Calculated properties

We ran PBEsol on tetragonal BaCu2P2 (space group I4/mmm) and found that its E_form is -0.6 eV per atom.

We ran r²SCAN on orthorhombic Pb2Cd6Se4TeS3 (space group Fmm2) and found that its E_form is -0.6 eV per atom.

We ran BLYP on Ba6Mg2In (space group Fmmm) (remark: doubtful: it includes the strain energy of another functional's geometry) and found that its E_form is -0.2 eV per atom.

When orthorhombic TiBi2 (space group Fddd) is calculated with r2SCAN+SOC (remark: doubtful: it includes the strain energy of another functional's geometry), the E_form is -0.1 eV per atom.

When monoclinic Bi2Ge2O7 (space group C2/m) is calculated with HSE06, the E_form is -1.5 eV per atom.

We ran BLYP on hexagonal TiFeP (space group P-62m) (remark: doubtful: it includes the strain energy of another functional's geometry) and found that its E_form is -0.8 eV per atom.

When monoclinic Ti8Al2CN3O2 (space group Cm) is calculated with MACE-MPA-0 (machine-learned potential), the E_form is -1.6 eV per atom.

We ran rev-vdW-DF2 on rhombohedral LiSn3BiTe5 (space group R3m) (remark: doubtful: it includes the strain energy of another functional's geometry) and found that its E_form is -0.4 eV per atom.

When rhombohedral Nb7Rh6 (space group R-3m) is calculated with LDA (remark: doubtful: it includes the strain energy of another functional's geometry), the E_form is -0.4 eV per atom.

When monoclinic Ba3ScAlBi4 (space group Cm) is calculated with PBEsol, the E_form is -0.7 eV per atom.

When cubic K2PdH6 (space group Fm-3m) is calculated with SCAN+rVV10, the E_form is -0.3 eV per atom.

We ran PET-OMat-S (machine-learned potential) on tetragonal Y5NiAu4 (space group P4/mmm) and found that its E_form is -0.8 eV per atom.